Task: estimate the r²SCAN result for PtY2B10 (Pbam).
Answer: plasma frequency ω_p 3.35 eV, Fermi-surface rms average of v_F 5.54 ×10⁵ m/s, product of resistivity and mean free path 25.7 ×10⁻¹⁶ Ω m², smallest principal plasma frequency 2.74 eV, max. plasma freq. 3.79 eV and electrical resistivity times electron mean free path (ρ·λ) for transport along the best axis 19.5 ×10⁻¹⁶ Ω m²

Task: estimate the r²SCAN result for InAg2Mg2 (C2/c).
Answer: per-atom electron population of the occupied Ag(4d) states 9.8, centroid of the occupied Ag 4d PDOS (E_F = 0) -5.32 eV, per-atom electron population of the occupied In(5s) states 1.5, centroid of the occupied In 5s PDOS (E_F = 0) -5.97 eV, per-atom electron population of the occupied In(5p) states 3.4 and centroid of the occupied In 5p PDOS (E_F = 0) -2.81 eV

Task: estimate the r²SCAN result for TiYGe3 (P63/mmc).
Answer: Y 4d partial density of states at the Fermi level per eV per Y atom 0.20, Ti 3d partial density of states at the Fermi level per eV per Ti atom 0.55, Ge 4s partial density of states at the Fermi level per eV per Ge atom 0.019 and Ge 4p partial density of states at the Fermi level per eV per Ge atom 0.12

Q: What does r2SCAN+rVV10 give for La8As3P3N (R-3m)?
A: The elastic constant C11 is 123 GPa, the elastic constant C12 is 39.6 GPa, the elastic constant C13 is 53.2 GPa, the elastic constant C33 is 111 GPa, the elastic constant C44 is 54.8 GPa and the elastic constant C14 is -18.9 GPa.

Q: What does r2SCAN+rVV10 give for C14H13BrCl2N2O2PtS (P-1)?
A: The V/N is 12 Å³ per atom.

Q: What does r2SCAN+U+rVV10 give for MnBaBr5 (C2/c)?
A: The V/N is 29 Å³ per atom.

Q: What does HSE06 give for In2Mn3Sb3O14 (C2/m)?
A: The calculated bandgap energy is 2.1 eV.

Task: estimate the r2SCAN shifted to the HSE06 gap result for PaThSi2O8 (I-4m2).
Answer: direct absorption edge (α = 1 μm⁻¹) 3.69 eV, calculated blueshift of the absorption onset from the bandgap 0.66 eV, direct absorption edge (α = 10 μm⁻¹) 7.40 eV, coefficient of direct absorption for 589 nm light 0.00 per μm and theoretical maximum power conversion efficiency of a 0.5 μm thick solar cell from direct absorption 0.7 %